First-principles data

WO3 (space group Pbcn), -1% uniaxial strain along [100]
functional: LDA
calculated band gap: 1.37 eV
experiment: unstrained WO3 (phase not stated): band gap 2.7 eV (indirect, approximate)

Mg2ScPd3 (space group P4/mmm), +3% uniaxial strain along [110]
functional: rev-vdW-DF2
density of states within about 0.2 eV of the Fermi level: 0.448 states/eV per atom
uniaxial stress, positive in tension: 3.330 GPa

rhombohedral SnCdSeTe (space group R3m)
functional: LDA
formation energy: -0.21 eV/atom

orthorhombic BiNi2LaC (space group Cmcm)
functional: PBEsol
remark: without LO-TO splitting
highest zone-center phonon: 927 cm-1